{"compound": "GdBi", "space_group": "Fm-3m", "method": "r2SCAN", "shear modulus G [GPa]": 34, "Young's modulus [GPa]": 86}
{"compound": "Ti3N2", "space_group": "Immm", "method": "r2SCAN", "shear modulus G [GPa]": 132, "Young's modulus [GPa]": 330}
{"compound": "copper(III) oxide", "space_group": "R-3c", "method": "r2SCAN+U", "shear modulus G [GPa]": 97, "Young's modulus [GPa]": 251}
{"compound": "ZnInAsTe", "space_group": "I212121", "method": "r2SCAN", "shear modulus G [GPa]": 26, "Young's modulus [GPa]": 67}
{"compound": "Pr4SiSe3", "space_group": "I4/mmm", "method": "r2SCAN+rVV10", "shear modulus G [GPa]": 44, "Young's modulus [GPa]": 111}
{"compound": "chalcopyrite In0.5Ga0.5P", "method": "r2SCAN+rVV10", "shear modulus G [GPa]": 44, "Young's modulus [GPa]": 112}
{"compound": "Zr3Se", "space_group": "P42/n", "method": "r2SCAN+D4", "shear modulus G [GPa]": 55, "Young's modulus [GPa]": 143}
{"compound": "ordered BaSe0.75S0.25", "space_group": "I4/mmm", "method": "r2SCAN+rVV10", "shear modulus G [GPa]": 24, "Young's modulus [GPa]": 61}